Computed values

Task: estimate the PBEsol+D3(BJ) result for a substitutional Sn impurity at the Ga site (Sn_Ga) in 2H delafossite GaCuO2 (1 out of 8) (remark: doubtful: it includes the strain energy of another functional's geometry).
Answer: substitution energy 2.19 eV

Task: estimate the PET-MAD-S 1.6 (machine-learned potential) result for Al3B2P4As (Cm, #8).
Answer: Debye temperature Θ_D from the average sound velocity 626.6 K